compound	system	method	remark	result
am-Ga2O3	Ga atom (neighbours O at 1.82, 1.97, 2.06 and 2.09 Å; H at 1.57 Å; nearest metal Ga at 3.12 Å; 1.57 Å from the defect) at an O vacancy holding one H (charge -1; as H on metal; the missing O was bonded to 3 Ga; nearest metals Ga at 1.4 Å, Ga at 1.7 Å, Ga at 2.1 Å, Ga at 3.1 Å and Ga at 3.5 Å)	LAK on r2SCAN geometries	such values missed their lab check; a learned potential made the glass; metals trap two of the electrons	quadrupole interaction constant C_Q of the ⁷¹Ga nucleus -47.4 MHz; quadrupolar asymmetry parameter ηQ 0.20
a Si dangling bond (backed by three Si) near the interface of Al2O3 on Si(001)	0.5 Å into the Si from interface 2, the lower (001) face of Si against Al2O3, total charge 0, reaction: Si• + H2 → Si-H + H	r2SCAN+rVV10	one path at one site in one model; the same calculation in HSE06 missed its lab check	reaction energy at infinite separation of reactants and products 1.15 eV
non-crystalline In-Zn oxide of metal composition In:Zn = 1:3	Zn atom (bonded to 4 O; 3.19 Å from the defect) at an O vacancy holding one H (charge -1; as H on metal; the missing O was bonded to 1 In and 3 Zn; nearest metals Zn at 1.9 Å, Zn at 2.1 Å, Zn at 2.1 Å, In at 2.2 Å and Zn at 3.1 Å)	DFT-r2SCAN	not checked against measurements; a learned potential made the glass; it may ionize in a larger cell; metals trap two of the electrons, and in HSE06 such forms are almost never as stable as charge +1; without the cell's charged background, about 0.2 eV higher per unit of positive charge; with the core hole its sign may differ	ΔEB(Zn 1s, initial state) with respect to the pristine-film Zn average 0.20 eV; defect-induced initial-state shift in the Zn 1s binding energy of the same atom 0.35 eV
amorphous Ta2O5 bearing 4.7 OH groups per square nanometer	adsorbed product of the step O-H* + AlMe2Cl → O-AlMeCl* + CH4, adsorption density 0.79 nm⁻²	r2SCAN on r2SCAN+rVV10 geometries	one small patch, and a learned potential made the glass; the surface is metastable, as it has a lower form; the product may have lower forms	ΔE_vac relative to the adsorbate-free surface 0.77 eV
m-ZrO2	Ge-Ga pair (GeZr–GaZr), charge 0, spin 1/2, about C1 symmetry, nucleus: Zr with 7 O at 2.09 to 2.25 Å, 3.36 Å from the atom with the most spin	DD-PBE0 on HSE06 geometries	a lower, rearranged state exists; the isotropic part is numerically unsure by about 3 MHz; the isotropic part lacks core polarization	isotropic hyperfine parameter a for zirconium-91 4.38 MHz
amorphous 2:3:1 indium-gallium-zinc oxide	Ga atom (neighbours O at 1.81, 1.86, 1.86 and 1.90 Å; nearest metal Ga at 2.94 Å), non-defective cell, melt-quench realization 8	r2SCAN ΔSCF	not checked against measurements; a learned potential made the glass	Ga 2p chemical shift in binding energy, referenced to the average of all Ga sites in the defect-free film 0.34 eV
RuCl4(ads) → RuCl3(ads) + Cl(ads) over Cl-precovered (6.2 per nm²) Ru/Si-terminated RuSi(110) of the CsCl type	surface cell area 0.97 nm²	RPBE//rev-vdW-DF2	the surface itself rearranges; the layer rearranges into a higher form than its reference, and a lower one may exist; an adsorbed state may be short-lived; the saddle has no imaginary mode on a rigid slab; the search may have missed a lower arrangement of the layer; the reactant is unbound in this method, so this means little; the top lies below the separated reactants or products	energy barrier for the surface reaction from the adsorbed initial state -0.17 eV
tetragonal HfO2:Sc,V (P42/nmc, 6.25% Sc and 6.25% V relative to all cations)	no applied stress, one SQS realization with cell contents Hf28Sc2V2O64	HSE06 on r2SCAN+rVV10 geometries	the same calculation in r2SCAN+rVV10 missed its lab check; the tetragonal cell is distorted, and is tetragonal only on average	energy referenced to the polar Pca21 structure -2.4 meV per formula unit
non-crystalline In-Zn oxide of metal composition In:Zn = 2:1	In atom (bonded to 5 O; to 6 O without the defect; 3.01 Å from the defect) at interstitial H (charge -1; as H on metal; nearest metals In at 1.8 Å, In at 1.9 Å, In at 3.0 Å, In at 3.4 Å and Zn at 3.7 Å)	DFT-r2SCAN	such values missed their lab check, which had only other elements; a learned potential made the glass; usually not the lowest form at this charge; includes a lasting rearrangement of the glass; the sign means little, as η is near 1	¹¹⁵In C_Q -180 MHz; quadrupolar asymmetry parameter ηQ 0.94
Ti atom dissolved interstitially in amorphous TaN	starting positions at the largest voids, after relaxation, mean over sites	RPBE on r2SCAN geometries	not checked against measurements; a learned potential made the glass; an estimate, as the glass settled further at some sites	insertion energy relative to bulk Ti -0.70 eV
cubic In2O3	O-Zr pair (O(i)–Zr(In)), energetically preferred configuration in each charge state	DFT-HSE06	the pair may not be bound; the supercell may bias an open shell's anisotropy; not checked against measurements	lowest principal elastic dipole moment at charge +2 and EF = Ev (positive sign: defect expands the lattice) 8.7 eV; intermediate principal value of the elastic dipole tensor (positive = expansive) for charge state +2, Fermi level at the VBM 9.7 eV; P_max(q = +2, EF = E_VBM), largest eigenvalue of the elastic dipole tensor (positive = expansion) 14.7 eV
amorphous 1:2:1 indium-gallium-zinc oxide	Ga atom (neighbours O at 1.95, 1.95, 1.97 and 2.11 Å; H at 1.58 Å; nearest metal Zn at 2.87 Å; 1.58 Å from the defect) at an O vacancy holding two H (charge 0; as two H on metals; the missing O was bonded to 1 In, 1 Ga and 1 Zn; nearest metals Zn at 1.8 Å, Ga at 2.1 Å, In at 2.6 Å, Ga at 3.1 Å and Ga at 3.2 Å)	HSE06 ΔSCF on r2SCAN geometries	not checked against measurements; a learned potential made the glass	Ga 2p chemical shift in binding energy, referenced to the average of all Ga sites in the defect-free film 0.04 eV
OH-terminated α-cristobalite SiO2(101) with 4.9 single Si-OH groups per nm²	band of the symmetric O-C stretch of CH bonded to two O (one mode per cell) at the reacting site after the step O-Ru(C5H5)* + HCOOH → O-Ru(O2CH)* + CpH (earlier: RuCp2 binds at O-H and loses Cp as CpH), cell area 1.6 nm²	DFT-PBEsol	the product may have lower forms	d_avg of the bonds involved in the stretching mode 1.278 angstrom
reaction C2H2* → 2 CH* on Sc/Si-terminated ScSi(010) (axes c < a < b)	-	optB88-vdW//rev-vdW-DF2	the same calculation in rev-vdW-DF2 missed its lab check	energy barrier for the surface reaction from the adsorbed initial state 1.31 eV; saddle-point energy with respect to the gaseous reactant -0.73 eV
wurtzite Al0.67Sc0.33N with substitutional Zn (8.33% of cations) and substitutional O (8.33% of anions)	zero stress, single Al28Sc16Zn4N44O4 SQS, homogeneous polarization switching via the nonpolar h-BN-like phase	HSE06 on r2SCAN+rVV10 geometries	not checked against measurements	ferroelectric switching barrier 89.6 meV per formula unit
fluorinated monoclinic HfO2(001), with 7.6 bridging F per nm², then modified (O replaced by 2 F: 0.9 per nm²)	recoil ejection of HfF3 from the surface, kick along the outward normal to the group HfF3 as a whole with ligands that it shared with its neighbours, which has 4 Hf-O and 3 F-Hf bonds to the surface and whose Hf lies 2.30 Å below the highest atom, 1.06 nm² cell at 0 K, one trajectory after a recoil of 23.94 eV, the departing fragment being the kicked atoms with any ligands that hung on them, less any that have broken away	r2SCAN molecular dynamics	may be off, as the trajectory didn't conserve energy well	normal kinetic energy of the departing fragment at 13.29 fs 20.70 eV; normal kinetic energy of the departing fragment at 26.16 fs 16.42 eV; normal kinetic energy of the departing fragment at 39.89 fs 13.44 eV; normal kinetic energy of the departing fragment at 54.9 fs 11.18 eV; normal kinetic energy of the departing fragment at 72.59 fs 9.12 eV; normal kinetic energy of the departing fragment at 90.39 fs 8.29 eV